DFT results

* Al2O3(1-102) (α phase) with a hydroxylated surface of 4.1 terminal and 4.1 bridging OH per square nanometre, etch step *Al + *OH + HCl(g) + H2O(g) → *Al-Cl + H2O(g) + H2O(g) (HCl turning OH into H2O, with H2O as the proton's relay), simulation cell of 1.22 nm²: HSE06-D3(BJ)//r2SCAN+rVV10 (remark: not checked against measurements; a better way to the gas may need less; the path is probably at a poor site) total desorption energy of the two gaseous products 2.15 eV